As$_{2}$O$_{2}$Sr$_{2}$Zn$_{3}$ (space group I4/mmm)
functional: r2SCAN+rVV10
mass density: 5.90 g/cm3
E$_{compound}$ − E$_{competing}$ phases: -12 meV atom⁻¹
E$_{coh}$: 3.81 eV per atom